Computed values

At the PBEsol level, a periodic (110) heterostructure of alternating SrTiO₃ and BaTiO₃ perovskite layers (2 and 2 cation planes in turn, stress-free, space group Pc, pseudocubic axes a ≤ b) (remark: the same calculation in r2SCAN+rVV10 missed its lab check; the cell is polar, so this may be a frozen ferroelectric's response; omits the quantum motion that keeps real SrTiO3 non-polar) shows a soft-mode frequency along a of 114 cm-1, a soft-mode frequency along b of 114 cm-1, a soft-mode frequency along c of 113 cm-1, a soft-mode share of the ionic permittivity along a of 0.15, a soft-mode share of the ionic permittivity along b of 0.15 and a soft-mode share of the ionic permittivity along c of 0.26.
At the r2SCAN level, zinc blende AlN co-doped with 12.5% Ca and 12.5% Si on the cation sites (no applied stress, one SQS realization with cell contents Al₃₆Ca₆Si₆N₄₈) (remark: not checked against measurements) shows an energy relative to the wurtzite phase of 28.8 meV per formula unit.
According to ωB97M-V//ωB97X-D3(BJ), the gas-phase dissociation ZrF4(thf)⁺ (in loosely held pieces) → ZrF3(thf) + F⁺ (thf: tetrahydrofuran) (remark: not checked against measurements) has a dissociation energy at 0 K of 14.25 eV.
At the HSE06 on r²SCAN geometries level, an O atom (neighbours Ga at 1.93 Å (which has 5 O), Zn at 1.97 Å (4 O), In at 2.18 Å (5 O), In at 2.34 Å (4 O); 4.65 Å from the defect) at an O vacancy holding one H (charge 0; as H on metal; the missing O was bonded to 1 In, 1 Ga and 1 Zn; nearest metals Ga at 1.7 Å, Zn at 1.9 Å, Zn at 2.9 Å, In at 3.1 Å and In at 3.6 Å) in low-density amorphous structure of InGaZnO₄ at 5.24 grams per cubic centimetre (remark: not checked against measurements; a learned potential made the glass; it may ionize in a larger cell) shows an isotropic ¹⁷O hyperfine coupling of -62.3 MHz, a principal ¹⁷O hyperfine value (smallest in size) of -54.4 MHz, a principal ¹⁷O hyperfine value (middle in size) of -54.4 MHz and a principal ¹⁷O hyperfine value (largest in size) of -78.1 MHz.
According to ωB97M-V//ωB97X-D3(BJ), the gas-phase dissociative electron attachment e⁻ + Ta(iPr)F4 → Ta(iPr)F3 + F⁻ (remark: not checked against measurements) has a thermochemical threshold energy at 0 K of 2.70 eV.
According to r2SCAN, C at the Σ13 (510)[001] symmetric tilt grain boundary in bcc Mo (interstitial, 1.32 solute atoms per nm²) has a shortest C-Mo distance of 2.22 Å, a Bader charge of the C solute of -1.51 e and an expansion normal to the boundary, relative to the clean one of 0.03 Å.
According to r²SCAN+rVV10, the reaction O-H* + BCl3 → O-BCl2* + HCl on amorphous HfO₂ with 6.7 OH per 100 Å² of surface (supercell area of 1.19 nm²) (remark: not checked against measurements; one patch of a glass that a learned potential made) has a reaction energy (from the separated reactants to the separated products) of -1.03 eV.
According to r2SCAN, an O atom (bonded to 3 Ga; 3.08 Å from the defect) (the 2nd highest in shift of 3 such) at an O vacancy (charge 0; the missing O was bonded to 3 Ga; nearest metals Ga at 1.3 Å, Ga at 1.8 Å, Ga at 1.9 Å, Ga at 3.2 Å and Ga at 3.4 Å) in a-Ga₂O₃ (remark: not checked against measurements; a learned potential made the glass; includes a lasting rearrangement of the glass; with the core hole its sign may differ) has an initial-state O 1s binding-energy shift (relative to its element's mean in the defect-free film) of -0.24 eV and an initial-state O 1s binding-energy shift (relative to the same atom without the defect) of 0.41 eV.
At the rev-vdW-DF2 level, the conversion of cyclo[CH(SiH)CHCHCHCH]* to cyclo[CH(Si)CHCHCHCH]* + H* over IrSi(011) (Si-terminated, axes chosen so that b < a < c) (remark: this method missed its lab check) shows an activation barrier from the adsorbed reactant of 0.29 eV.
At the RPBE ΔSCF on r²SCAN+rVV10 geometries level, a surface Ir atom (bonded to 9 Ir, and to Mo of the adsorbate; 0.1 Å above the adsorbate-free surface's top heavy atom; one of 2 alike) beside the adsorbed product of the step MoO2Cl* → MoO2* + Cl* (earlier: MoO2Cl2 dissociates at its bond to Cl) on bare Ir(111) slab (adsorbate coverage of 0.98 per nm²) (remark: its lab check passed, but had no case like this; the product may have lower forms) shows a core-level Ir 4f7/2 binding energy (from the Fermi level, calibrated to one measured line) of 60.52 eV and a core-level Ir 4f7/2 binding-energy shift (relative to the substrate's own line) of -0.29 eV.
According to scalar-relativistic Hartree-Fock, a pair of neutral V and Te atoms in vacuum (vs. Ecm, classical scattering on the repulsive part of V(r), lowest state found) (remark: not checked against measurements) has a momentum-transfer cross section (at 100 eV) of 4.79 Å², a momentum-transfer cross section (at 300 eV) of 2.92 Å², a momentum-transfer cross section (at 1000 eV) of 1.48 Å² and a momentum-transfer cross section (at 3000 eV) of 0.764 Å².
According to HSE06 on r²SCAN+rVV10 geometries, polar orthorhombic (Pca21) Hf0.5Zr0.5O2 with Sn on 12.5% of the cation sites (stress-free, one quasi-random Hf14Zr14Sn4O64 cell, uniform polarization reversal with the polar and spacer layers swapping roles) has a calculated band gap (at the transition state) of 5.8 eV.
At the r²SCAN+rVV10 level, a short-circuited Pt(001)/BaTiO₃(001)/Pt(001) capacitor with a tetragonal P4mm film (thickness 17 cation planes, terminated by TiO₂, in-plane biaxial strain -2%, face-centered cubic platinum strained to match the ferroelectric, abrupt junctions, single-domain state) (remark: not checked against measurements; sensitive to the k-mesh; carriers spilled into the film in r2SCAN+rVV10, so barriers and fields reflect a pinned band edge, not the interface) shows an out-of-plane electric field in the film (negative if it opposes the polarization) of -2.3 MV/cm.
At the LDA level, zinc blende AlN co-doped with 4.17% Zn and 4.17% Zr on the cation sites (no applied stress, one SQS realization with cell contents Al₄₄Zn₂Zr₂N₄₈) (remark: not checked against measurements) shows a lattice constant a of 4.375 Å.
According to LAK on r²SCAN geometries, an O atom (bonded to 2 In and 1 Ga; to 3 In and 1 Ga without the defect; 2.10 Å from the defect) at interstitial H (charge -1; as a hydroxyl; nearest metals Ga at 2.4 Å, In at 2.5 Å, In at 2.8 Å, Ga at 2.9 Å and Ga at 3.0 Å) in amorphous In-Ga-O with In:Ga = 1:2 (remark: such values missed their lab check; a learned potential made the glass; it may ionize in a larger cell; metals trap two of the electrons, and in HSE06 such forms are almost never as stable as charge +1) has a quadrupole coupling C_Q of ¹⁷O of 2.28 MHz.
At the transition-state theory on rev-vdW-DF2//r²SCAN+rVV10 level, the reaction MoO2Cl2 → MoO2Cl2* (in which the surface's O-Si bond parts) at a full inhibitor layer of aniline (bound by aniline → C6H6N* + H*; 1.4 per nm²) on dried non-crystalline SiO₂ featuring exposed, strained Si sites and free OH groups at an areal density of 1.4 nm⁻² (10 Pa gas pressure, 1.45 nm² cell) (remark: not checked against measurements; one patch of a glass that a learned potential made; the slab has a lower form; with estimated vibrations) shows a Arrhenius activation energy of the reaction from the adsorbed state (400 °C) of 0.71 eV, a log10 of the rate constant of the reaction from the adsorbed state in s⁻¹ (400 °C) of 7.9, a log10 of the reverse rate constant in s⁻¹ (400 °C) of 5.0 and a log10 of the forward rate per site in s⁻¹, ignoring the reverse reaction (400 °C) of -2.5.
According to r2SCAN, wurtzite AlN co-doped with Ca (8.33% of cation sites) and Si (8.33% of cation sites) ((0001) layer biaxially strained by +3%, one quasi-random Al₄₀Ca₄Si₄N₄₈ structure, one polar domain) (remark: the same calculation in r2SCAN+rVV10 missed its lab check) has a piezoelectric constant d33,f of a clamped film (along its normal) of 7.89 pm/V.
At the ωB97M-V//ωB97X-D3(BJ) level, the gas-phase DEA channel Ru(CO)₃(py) + e⁻ → Ru(CO)₃⁻ + py (py: pyridine) (remark: not checked against measurements) shows a thermochemical threshold energy at 0 K of -0.05 eV.
At the HSE06-D3(BJ)//r²SCAN+rVV10 with a ωB97M-V cluster correction level, the reaction N-H* + WCl5 → N-WCl4* + HCl (first ligand exchange) on β-Si₃N₄(0001) with mixed NH₂ (6.0 per nm²) and NH (6.0 per nm²) termination (surface supercell of 1.50 nm²) (remark: not checked against measurements; other bonds change too) shows a reaction energy (from the separated reactants to the separated products) of -2.12 eV.
According to HSE06, oxygen vacancy near the a-Al₂O₃/a-InGaZnO₄ interface (at a depth of 5.1 Å in amorphous InGaZnO₄ from interface 2, with 2 In and 2 Zn nearest neighbors) (remark: one site in one model; a metastable level; the glass itself may hold the carrier; not converged with the cell's size; this method missed its lab check; includes rebonding) has a vertical level above valence band of amorphous InGaZnO4 (charge +1 to 0) of 3.02 eV, a relaxation energy after the vertical transition (charge +1 to 0) of 1.00 eV, a vertical level above valence band of amorphous InGaZnO4 (charge 0 to +1) of 0.90 eV, a relaxation energy after the vertical transition (charge 0 to +1) of 1.12 eV and a mass-weighted displacement ΔQ between the charge states (+1/0) of 5.6 amu^½ Å.
At the r2SCAN level, an ordered alloy with Mg on 1 of 8 Al sites in AlN in P63mc (wurtzite structure, neutral Al7MgN8 cell of symmetry P3m1, in tension along [0001], other stresses relaxed) (remark: not checked against measurements; earlier instabilities weren't tested) shows an ideal tensile strength (first peak of the true stress) of 38.4 GPa, an engineering tensile strain at the peak stress of 15 % and a change in the ideal tensile strength from the pure host's of -10.2 %.
According to r2SCAN, an O vacancy near the interface of amorphous Al2O3 on amorphous InGa3Zn2O8 (0.8 Å into the amorphous InGa3Zn2O8 from interface 2, total charge +1, reaction: H in the O vacancy → the vacancy + H on a nearby anion) (remark: one path at one site in one model; not checked against measurements) has a forward barrier of 1.87 eV, a reverse barrier of 0.83 eV and a reaction energy (final less initial state) of 1.04 eV.
According to HSE06 on r²SCAN+rVV10 geometries, ZrO₂ in the tetragonal P42/nmc structure with Yb replacing 12.5% of the cations, charge-balanced by vacancies on 3.12% of the O sites (no applied stress, one SQS realization with cell contents Zr₂₈Yb₄O₆₂) (remark: not checked against measurements; 4f levels left out) has a calculated band gap (counting any defect levels) of 5.6 eV.
According to ωB97M-V//r²SCAN+rVV10 with a CCSD(T) cluster correction, the etch step (*Ge)2(*SiH)SiH + H(g) → (*Ge)2SiH2 + *SiH• (H• breaking the Si-Si dimer bond; Ge in place of two of the site's Si neighbours) on (2×1)-reconstructed Si(100) carrying one H on every dimer atom (cell area 1.18 nm²) (remark: not checked against measurements) has a reaction energy (from the separated reactants to the product) of -1.24 eV.
According to LAK on r²SCAN geometries, an O atom (bonded to 1 Ga and 3 Zn; 3.43 Å from the defect) at an O vacancy holding one H (charge +1; as H on metal; the missing O was bonded to 2 In and 2 Zn; nearest metals Zn at 2.0 Å, In at 2.2 Å, Zn at 2.2 Å, In at 2.3 Å and Ga at 3.7 Å) in amorphous InGaZnO_x (In/Ga/Zn molar ratio 5/1/6) (remark: such values missed their lab check; a learned potential made the glass) has a quadrupole coupling C_Q of ¹⁷O of -2.82 MHz.
At the r²SCAN + T-matrix and Boltzmann transport level, substitutional Pt on the In site in bixbyite In₂O₃ (In(S₆) site, q = +1, without phonon-carrier scattering) (remark: this method missed its lab check on dopants that give free carriers; the defect's scattering is probably a little low) shows a threshold defect concentration (lowering the lattice thermal conductivity at 300 K by 10%) of 1.8e+20 cm⁻³.
According to r²SCAN-D4/SMD//B3LYP-D4, the aqueous cleavage of the Si-Si bond of SiH(OH)2-SiH3 (a cluster model of silicon) by F⁻ (3 further explicit waters, etchant at 1 mol/L, associative path) (remark: this method missed its lab check) has a Gibbs energy barrier at 25 °C (largest rise from the reactants or any minimum reached first) of 44.0 kJ/mol and a log10 of the Eyring rate per bond in s⁻¹ (25 °C, 1 mol/L of etchant) of 5.1.
At the scalar-relativistic CCSD(T) level, a pair of neutral S and Sb atoms in vacuum (most stable electronic state found, E = 0 for the dissociated atoms) (remark: not checked against measurements) shows an interaction energy (0.4 Å apart) of 2772.6 eV, an interaction energy (0.45 Å apart) of 2009.4 eV, an interaction energy (0.5 Å apart) of 1499.7 eV, an interaction energy (0.6 Å apart) of 891.0 eV, an interaction energy (0.7 Å apart) of 534.2 eV and an interaction energy (0.8 Å apart) of 324.9 eV.
At the transition-state theory on optB88-vdW//r²SCAN+rVV10 (no better than guessing on published processes) level, the initial uptake of tetrakis(tert-butoxo)hafnium with no inhibitor on bare C54-TiSi₂(001) surface relative to amorphous HfO₂ (OH density 6.7 nm⁻²) (precursor gas at 10 Pa) (remark: r2SCAN+rVV10 missed its lab check on sticking probabilities; first steps on ideal surfaces, not a film's selectivity; one patch of a glass that a learned potential made; the slab has a lower form; this approach missed its lab check on selectivity; uptake on TiSi2(001) may be too high) shows a log10 of the uptake rate on TiSi2(001) over that on HfO2 (150 °C) of 0.0, a log10 of the uptake rate on TiSi2(001) over that on HfO2 (250 °C) of 0.0 and a log10 of the uptake rate on TiSi2(001) over that on HfO2 (350 °C) of 0.0.
According to PBEsol ΔSCF on r²SCAN+rVV10 geometries, a Si atom (bonded to 3 Ru of the surface) of the adsorbed product of the step SiH2Cl* → SiH2* + Cl* (earlier: SiH2Cl2 dissociates at its bond to Cl) on bare Ru(0001) (coverage 0.99 per nm²) (remark: its lab check passed, but had no case like this; two H had left the Si atom beforehand, which the equation doesn't show; the product may have lower forms) has a core-level Si 2p3/2 binding energy (from the Fermi level, calibrated to one measured line) of 98.65 eV.
At the r2SCAN level, Sn on Si's site in Si2N2O in Cmc21 (net spin 1 μB at charge -1 and 0 μB at charge -2) (remark: one charge is never the lowest (negative U); one vibration describes it poorly; such barriers missed their lab check, and real ones can be far lower) shows a classical capture barrier from the configuration-coordinate curves (electron capture at charge -1) of 0.00 eV, a Marcus capture barrier (electron capture at charge -1) of 0.00 eV, a classical capture barrier from the configuration-coordinate curves (hole capture at charge -2) of 1.95 eV and a Marcus capture barrier (hole capture at charge -2) of 0.50 eV.
According to r²SCAN+rVV10, an isolated slab with 4 metal-atom layers built from bulk ferroelectric Pca21 Hf₀.₅Zr₀.₅O₂ in the (111) orientation (P along c, Hf and Zr ordered on alternate planes, F⁻ adsorption on the positive side and F-for-O substitution on the negative side, 1 of each per 45 Å²) (remark: not checked against measurements) has a surface stress along the cell's 7.14 Å edge (positive if tensile) of 4.59 N/m, a surface stress perpendicular to the cell's 7.14 Å edge (positive if tensile) of 3.15 N/m and a magnitude of the shear surface stress along the cell's 7.14 Å edge of 0.18 N/m.